YPd₄Al₃ (space group R3̄m, No. 166), Ge_Al defect (7-fold site), substituted fraction x = 1/12
functional: DFT-PBEsol
substitution energy: 0.48 eV

Ir₂NiCu₂Al₅ (space group Amm2, No. 38)
functional: DFT-PBEsol
density of states within about 0.4 eV of the Fermi level: 0.293 states/eV per atom

Ge7Si6C3 (space group R3m)
functional: DFT-r2SCAN
remark: doubtful: it includes the strain energy of another functional's geometry
energy of formation: 0.41 eV/atom

MgNi₂Al (space group Fm3̄m, No. 225)
functional: DFT-r2SCAN
energy of formation: -0.40 eV/atom